Crystal	System	Functional	Remark	Energy change on reactant adsorption (adsorbed minus separated) [eV]
α-cristobalite SiO2(101) with 4.9 single silanols per nm²	reaction O-SiH(NMe2)2* + OH → O-SiH(NMe2)(NMeCH2)* + H2O (hydrogen abstraction by a radical; following O-H* + SiH(NMe2)3 → O-SiH(NMe2)2* + HNMe2; the grafted Si is bonded to one O of the surface), 1.63 nm² cell	rev-vdW-DF2//r2SCAN+rVV10	not checked against measurements; an electron probably moves, or a bond changes, on adsorption; the surface has already gained unpaired spins	-1.95